* Ba3 Ge4 Te1 (space group I4/mcm): HSEsol computed electronic band gap 0.84 eV
* P1 Se1 Si1 (space group C2): DD-r²SCANH with spin-orbit coupling computed electronic band gap 2.95 eV
* barium magnesium aluminum antimonide BaMg2AlSb3 (space group C2/m): HSE computed electronic band gap 1.35 eV
* Hf2ZrTa2Fe2Os5Ir3Al5 (space group C2): HSE computed electronic band gap 1.32 eV
* Ge1 O16 Sr15 (space group R3m): HSE computed electronic band gap 3.28 eV
* cesium lithium oxide CsLiO (space group P21/c): G0W0 with spin-orbit coupling computed electronic band gap 4.53 eV
* ordered Ba0.5Ca0.5O2 (space group C2/m): HSE computed electronic band gap 4.08 eV
* vanadium rhenium iron antimonide V3ReFeSb (space group Amm2): r²SCAN computed electronic band gap 0.00 eV
* N9 P1 Ra1 Si5 (space group Cc): r²SCAN computed electronic band gap 4.54 eV
* Ba2SrMoO6 (space group P21/c): HSE computed electronic band gap 3.61 eV
* potassium zinc tin arsenide K2Zn7Sn2As8 (space group P42/nmc): HSE computed electronic band gap 0.44 eV
* lead thorium oxide PbThO4 (space group P21/c): HSE06+D3 computed electronic band gap 2.51 eV
* cesium praseodymium copper sulfide Cs17Pr18CuS36 (space group Amm2): HSEsol (remark: 4f levels left out) computed electronic band gap 2.98 eV
* sodium actinium selenide NaAc5Se8 (space group I-4): r²SCAN+rVV10 computed electronic band gap 2.33 eV
* Sr3Mg4Be2N6 (space group C2/m): HSE computed electronic band gap 2.76 eV
* KCdAs (space group Pnma): G0W0 with spin-orbit coupling computed electronic band gap 0.28 eV
* Ca7Ta16PoO48 (space group I-42m): r²SCANh computed electronic band gap 1.56 eV
* hafnium ruthenium telluride HfRuTe (space group F-43m): r²SCAN+rVV10 computed electronic band gap 0.55 eV
* B1 Nb2 S2 (space group R-3m): r²SCAN+rVV10 computed electronic band gap 0.00 eV
* Bi2Se2S (space group R-3m): HSE06 with spin-orbit coupling computed electronic band gap 0.38 eV
* Ac1 Ba13 Bi7 Ca1 In6 O42 (space group R3): r²SCANh computed electronic band gap 1.79 eV
* Li2HgSiO4 (space group Pmn21): QSGW computed electronic band gap 5.16 eV
* chalcopyrite CuAlS2 (space group I-42d): an optimally tuned hybrid with spin-orbit coupling computed electronic band gap 3.52 eV [observed: band gap = 3.5 eV (chalcopyrite)]
* LiMg2Te2I (space group Cmc21): HSE computed electronic band gap 3.60 eV
* radium hafnium telluride RaHfTe3 (space group Cmcm): HSE computed electronic band gap 0.28 eV
* CsLi4Mg2V3Si12O36 (space group C2): HSE computed electronic band gap 4.61 eV
* A-site-ordered perovskite SrCu3Ti4O12: HSE computed electronic band gap 3.28 eV
* ordered Mg0.25Hg0.75S (space group P-43m): HSEsol computed electronic band gap 1.28 eV
* Ba18 Mo6 O54 Sb1 Y11 (space group P-1): HSE computed electronic band gap 1.04 eV
* zinc beryllium oxide ZnBe4O5 (space group I-4): r²SCAN computed electronic band gap 5.70 eV
* orthorhombic perovskite NdLuO3: r²SCAN (remark: 4f levels left out) computed electronic band gap 5.04 eV
* In8 S7 Se15 W7 (space group P-3): HSE computed electronic band gap 0.73 eV